formula; symmetry; case; lab value; functional; a [Å]; unit cell dimension c [Å]; ρ_calc [g/cc]; mean nearest-neighbor separation [Å]; smallest first-neighbour distance of titanium [Å]; distance from Ti to its farthest first-shell neighbor [Å]
Ti₂Rh; I4/mmm; at 5 GPa; "Ti2Rh (MoSi2 type, I4/mmm) at ambient pressure: a = 3.06, c = 9.81 Å (alloy with 30 at.% Rh); Ti2Rh (phase not stated) at ambient pressure: density = 6.76 g/cm³"; r2SCAN meta-GGA; 3.024; 9.703; 7.434; 2.654; 2.654; 3.279